Calculated properties

The etch step (*O)2Si(OH)2 + H2O(g) → (*O)Si(OH)3 + *OH (H2O breaking the Si-O back bond; once the site has reacted with 1 H2O) on amorphous SiO2 terminated with free OH groups at 1.4 per nm² (at the Si that starts bonded to O at 1.61, O at 1.62, O at 1.63 and O at 1.63 Å, whose 1.63 Å bond breaks, 1.45 nm² cell) was studied in r2SCAN+rVV10 (remark: one patch of a glass that a learned potential made; one site of one small amorphous model; the surface is metastable, as it has a lower form; charges from the smooth valence density), where its Bader charge Q_B (reacting Si, TS) equals 3.23 e and its Bader charge Q_B (reacting H, TS) equals 0.69 e.
Within r2SCAN+rVV10, the ligand transfer F* + GeCl4 → Cl* + GeFCl3, which hands Cl to a top Si atom (originally bonded to 3 N and 1 F) on β-phase Si3N4(0001) with surface densities of 6.0 nm⁻² for fluorine and 6.0 nm⁻² for NH (1.50 nm² cell) is found to have a Bader charge of the reacting Si atom in the activated complex of 3.12 e, a Bader charge of the reacting F atom in the activated complex of -0.78 e, a Bader charge of the reacting Ge atom in the activated complex of 2.08 e and a Bader charge of the reacting Cl atom in the activated complex of -0.59 e.